Simulation summary

restructured pre-fluorinated monoclinic HfO2(-111) carrying F, following adsorption of 1.5 HF molecules per nm² (surface area of 1.31 nm² per cell) was studied in r²SCAN+rVV10 (remark: a rebuilt layer, which a real surface needn't reach), where its HOMO level of the slab's upper half relative to vacuum equals -9.74 eV and its vacuum-referenced CBM projected on the upper half of the slab equals -4.19 eV. hydroxylated (001)-oriented monoclinic ZrO2 with 7.5 bridging OH nm⁻², plus 5.6 adsorbed HF nm⁻² (surface area of 1.07 nm² per cell) was studied in HSE06//r²SCAN+rVV10 (remark: a lower structure may exist; a rebuilt layer, which a real surface needn't reach), where its HOMO level of the slab's upper half relative to vacuum equals -7.71 eV and its vacuum-referenced CBM projected on the upper half of the slab equals -2.30 eV. mixed Br/F-terminated Si(100)-(2×1), made from the one-Br-per-dimer-atom surface by replacing 5.1 Br per nm² with F (surface area of 1.18 nm² per cell) was studied in r²SCAN+rVV10 (remark: this method missed its lab check on level shifts), where its HOMO level of the slab's upper half relative to vacuum equals -6.45 eV and its vacuum-referenced CBM projected on the upper half of the slab equals -5.21 eV. Within HSE06//r²SCAN+rVV10, the β-Si3N4(10-10) surface bearing 4.5 NH2 and 4.5 NH per nm², with 4.5 HCl per nm² adsorbed (surface area of 1.32 nm² per cell) is found to have a HOMO level of the slab's upper half relative to vacuum of -6.20 eV and a vacuum-referenced CBM projected on the upper half of the slab of -1.03 eV. H/ZnO(10-10) (wurtzite, 6.0 H nm⁻² on the clean surface) (surface area of 1.34 nm² per cell) was studied in HSE06//r²SCAN+rVV10, where its HOMO level of the slab's upper half relative to vacuum equals -7.43 eV and its vacuum-referenced CBM projected on the upper half of the slab equals -4.55 eV. HBr-covered GaN(10-10) (9.1 HBr/nm², initially bare) (surface area of 0.99 nm² per cell) was studied in HSE06//r²SCAN+rVV10 (remark: a rebuilt layer, which a real surface needn't reach), where its HOMO level of the slab's upper half relative to vacuum equals -7.58 eV and its vacuum-referenced CBM projected on the upper half of the slab equals -4.02 eV. a restructured fluorinated hexagonal-La2O3(0001) slab with F, after exchanging 3.3 O per nm² for 2 F each (surface area of 1.20 nm² per cell) was studied in HSE06//r²SCAN+rVV10 (remark: a rebuilt layer, which a real surface needn't reach; the slab may be too thin), where its HOMO level of the slab's upper half relative to vacuum equals -7.21 eV and its vacuum-referenced CBM projected on the upper half of the slab equals -0.97 eV. Within HSE06//r²SCAN+rVV10, initially bare rutile GeO2(110), after replacing 1.9 O per nm² by S (surface area of 1.07 nm² per cell) (remark: sensitive to the slab's thickness) is found to have a HOMO level of the slab's upper half relative to vacuum of -7.64 eV and a vacuum-referenced CBM projected on the upper half of the slab of -5.57 eV. Within HSE06//r²SCAN+rVV10, diamond(111), with one H on each top C atom, after replacing 18.3 H per nm² by Cl (surface area of 0.88 nm² per cell) (remark: a rebuilt layer, which a real surface needn't reach; r2SCAN+rVV10 missed its lab check on level shifts) is found to have a HOMO level of the slab's upper half relative to vacuum of -6.39 eV and a vacuum-referenced CBM projected on the upper half of the slab of -5.05 eV. the SrO-terminated, hydroxylated and reconstructed tetragonal SrTiO3(001) surface with two-Sr-bridging OH and lattice OH, after uptake of 5.0 HF per nm² (surface area of 1.21 nm² per cell) was studied in HSE06//r²SCAN+rVV10 (remark: a rebuilt layer, which a real surface needn't reach), where its HOMO level of the slab's upper half relative to vacuum equals -6.37 eV and its vacuum-referenced CBM projected on the upper half of the slab equals -2.65 eV. 4H-SiC(000-1), with one H on each top C atom, after replacing 6.1 H per nm² by I (0.98 nm² cell) was studied in r²SCAN+rVV10 (remark: on the hexagonally stacked one of this polytype's two terraces; this method missed its lab check on level shifts), where its HOMO level of the slab's upper half relative to vacuum equals -4.75 eV and its vacuum-referenced CBM projected on the upper half of the slab equals -2.78 eV. Within HSE06//r²SCAN+rVV10, H-terminated Ge(110) (one H per top Ge atom) with 0.7 H per nm² replaced by Cl (surface area of 1.36 nm² per cell) (remark: r2SCAN+rVV10 missed its lab check on level shifts) is found to have a HOMO level of the slab's upper half relative to vacuum of -4.84 eV and a vacuum-referenced CBM projected on the upper half of the slab of -3.43 eV.